Q: What does r2SCAN+rVV10 give for a wurtzite Al$_{0.67}$Sc$_{0.33}$N(0001) capacitor with short-circuited Mo(110) electrodes (8 cation planes thick, ordered alloy with zigzag chains of the rarer cation, bcc Mo strained to fit the film, abrupt single-domain model, with 1/3 N removed for each outermost cation at its top interface, polarized away from the top interface, planes counted from the interface that the polarization points away from) (remark: not checked against measurements)?
A: The Fermi-level density of states of cation layer 1 is 0.067 per eV per cation, the Fermi-level density of states of cation layer 2 is 0.0070 per eV per cation, the Fermi-level density of states of cation layer 3 is 0.00098 per eV per cation, the Fermi-level density of states of cation layer 4 is 0.00016 per eV per cation, the Fermi-level density of states of cation layer 5 is 0.00025 per eV per cation and the Fermi-level density of states of cation layer 6 is 0.0013 per eV per cation.